DFT results

With r2SCAN+rVV10, we obtain for Li3Cu2Cr5Se10 [R3m] a density of 5.39 g/cm³, an energy above competing phases of 30 meV/atom, a cohesive energy of 3.83 eV/atom and a states at Fermi level of 0.11 per eV per atom.